{"formula": "orthorhombic indium monosulfide", "sg": "Pnnm, orthorhombic", "case": "Cd on the In site", "xc": "r2SCAN, against HSE06's band edges", "position of the defect's donor level below E_CBM [eV]": 1.89, "deepest defect energy level (above the VBM or below the CBM, whichever is closer) [eV]": 0.51, "dopant acceptor level above the VBM [eV]": 0.51}